Task: estimate the optB86b-vdW on r²SCAN geometries result for vacancy-mediated iron diffusion in Si1 Ti1 (Pnma, No. 62) (on the Ti site, paired with a V_Ti, axes b < c < a) (remark: the same calculation in r2SCAN missed its lab check).
Answer: Q at fixed vacancy concentration 2.79 eV